DFT results

DFT (PBE) gives SnY2NiS6 [P-6m2] a calculated E_gap of 0.00 eV.
r2SCAN meta-GGA gives Os2KS6 [Fd-3m] (at 8 GPa) a calculated E_gap of 0.00 eV.
rev-vdW-DF2 gives Sc2YN3 [Immm] (at 2 GPa) a calculated E_gap of 0.00 eV.
HSEsol predicts that Mn2Sc2N3Cl3 [P-6m2] has a calculated E_gap of 0.00 eV.
r2SCAN meta-GGA gives RuVBa2O6 [P4/mmm] (under +2.4% shear between [100] and [001]) a calculated E_gap of 0.00 eV.
DFT (PBE) predicts that CaMgRb2F6 [Fm-3m] (-1% uniaxial strain along [001]) has a calculated E_gap of 6.80 eV.
DFT-LDA predicts that TiHfSe4 [Cmmm] (ε_[100] = +3%, uniaxial) has a calculated E_gap of 0.00 eV.
HSE06 hybrid DFT predicts that GaIn2ScN4 [P3m1] has a calculated E_gap of 1.81 eV.
Experiment gives Cs2AgBiCl6 (double perovskite, Fm-3m) at ambient pressure a band gap of 2.77 eV. DFT (PBE) predicts that Cs2AgBiCl6 [Fm-3m] (at 4 GPa) has a calculated E_gap of 1.59 eV.
DFT (PBE) gives ZrHfN [Cmmm] (biaxially strained by -0.8% in the (100) plane) a calculated E_gap of 0.00 eV.
HSE06 hybrid DFT gives V2STe2 [P-6m2] (spins alternating (11-20) planes) a calculated E_gap of 0.00 eV.
DFT (PBE) predicts that Ti4Ta3VC8 [C2/m] (-1.2% uniaxial strain along [001]) has a calculated E_gap of 0.00 eV.